- amorphous HfO2 with 6.7 OH per nm², reaction O-H* + GeCl4 → O-GeCl3* + HCl, 1.19 nm² cell: rev-vdW-DF2//r2SCAN+rVV10 (remark: not checked against measurements; one patch of a glass that a learned potential made) final-state energy with products adsorbed, relative to reactants at infinite separation -0.61 eV, ΔEr for non-interacting reactants going to non-interacting products -0.30 eV, gaseous product desorption energy 0.31 eV